Computed values

r2SCAN on HSE06 geometries gives a substitutional Te impurity complexed with a Si vacancy in diamond cubic silicon (charge -1, spin 1/2, about Cs symmetry, nucleus: Si with 4 Si at 2.36 to 2.37 Å, 6.15 Å from the atom with the most spin, mean of 2 alike) a spin density integrated over the atom's Voronoi cell of 0.014 electrons. PBEsol on HSE06 geometries gives a B-on-Si substitution complexed with a C interstitial in 4H-silicon carbide (4H polytype, charge 0, spin 1/2, on the hexagonal site of Si, about Cs symmetry, nucleus: Si with 4 C at 1.86 to 1.89 Å, 2.65 Å from the atom with the most spin, mean of 2 alike) a spin density integrated over the atom's Voronoi cell of 0.033 electrons.